Calculated properties

When Y2C3N6 (R-3c, rhombohedral) is calculated with r2SCAN+rVV10, the compression modulus is 81 GPa.
When OsSbTe (P21/c) is calculated with r2SCAN+rVV10, the compression modulus is 132 GPa.
When Li2HfF6 (P-31m) is calculated with DFT-r2SCAN, the compression modulus is 67 GPa.
We ran r2SCAN+rVV10 on AlInHgSe4 (I-4, tetragonal) and found that its compression modulus is 37 GPa.
We ran DFT-r2SCAN on ZnNi9Sr2 (Cmmm, orthorhombic) and found that its compression modulus is 119 GPa.
We ran DFT-r2SCAN on Hg3TeSe2 (Imm2, orthorhombic) and found that its compression modulus is 46 GPa.
We ran DFT-r2SCAN on BaCrTeO6 (C2) and found that its compression modulus is 99 GPa.
We ran DFT-r2SCAN on Bi2CoTm6 (P-62m, hexagonal) and found that its compression modulus is 65 GPa.
We ran r2SCAN+rVV10 on W3Si4 (I4/mmm) and found that its compression modulus is 252 GPa.
We ran r2SCAN+U on Sr3Fe2(SeO3)6 (R-3c) and found that its compression modulus is 53 GPa.
When Sr3TeO6 (P2_1/c, monoclinic) is calculated with DFT-r2SCAN, the compression modulus is 113 GPa.
When La2GaN3 (C2/c) is calculated with r2SCAN+rVV10, the compression modulus is 137 GPa.